Computed values

formula & space group & functional & heat of formation [eV atom⁻¹] \\
\hline
Dy2Rh3Si5 & C2/c & r2SCAN meta-GGA & -1.0 \\